Computed values

thorium manganese germanide ThMnGe (P4/nmm) / DFT (r2SCAN) / volume 21.6 Å³/atom
NaTaO2 (P63/mmc) / DFT (r2SCAN) / density 9.05 g/cm³ / energy above competing phases 17 meV/atom / cohesive energy 6.12 eV/atom